Compound	Symmetry	lab value	Functional	Remark	Formation energy from the elements [eV atom⁻¹]
BiVN₂F₂	Cmmm	-	GGA-PBE	-	-0.81
scandium tantalum germanide (Sc₅Ta₅Ge₆)	Pm	-	GGA-PBE	-	-0.53
YThNi4B4C2	Cmmm	-	SevenNet-0 (machine-learned potential)	-	-0.54
hafnium molybdenum phosphide (HfMoP₂)	Imm2	-	GGA-PBE	-	-0.94
2H-SnS₂	-	formation enthalpy -153.6 kJ/mol, or -0.5307 eV/atom (298 K)	PET-MAD-S 1.6 (machine-learned potential)	doubtful: it includes the strain energy of another functional's geometry	-0.51
NaLiO₈Cl₂	Amm2	-	GGA-PBE	doubtful	-0.54
scandium indium aluminum nitride (ScInAlN₃)	P3m1	-	GGA-PBE	doubtful: it includes the strain energy of another functional's geometry	-0.82
GeF₂	P4₁2₁2	GeF2 (P212121): formation enthalpy -157.3 kcal/mol (single crystal, 298 K, fluorine bomb calorimetry)	SevenNet-0 (machine-learned potential)	-	-2.09
intermetallic Fe₃Ni₂	C2/m	-	GGA-PBEsol	-	0.03
BaPbLaPO₆	F4̄3m	-	RPBE	-	-2.15
magnesium zinc aluminum nitride (Mg₃Zn₃Al₄N₈)	C2	-	PBE+D3	doubtful: it includes the strain energy of another functional's geometry	-0.77
CsI3	Pnma	formation enthalpy -361 kJ/mol (orthorhombic)	GGA-PBE	-	-1.00